First-principles data

Crystal & Symmetry & Case & Theory & Remark & Result \\
\hline
rhombohedral FePSe$_3$ & R-3 & 2D sheet, 1 layer & PET-OMat-S (machine-learned potential) & doubtful: it includes the strain energy of another functional's geometry & formation enthalpy -0.1 eV per atom \\
YAuSn & P63mc & (10-10) surface, 12.2 Å film & DFT (PBE) & - & surface energy per unit area 1.2 J m-2 \\
hexagonal CoAg & P-6m2 & - & DFT (PBEsol) & - & cell volume per atom 14 Å³ per atom \\
GaIn3As4 & R3m & (11-20) surface, 10.8 Å film & MACE-MPA-0 (machine-learned potential) & - & surface energy per unit area 0.5 J m-2 \\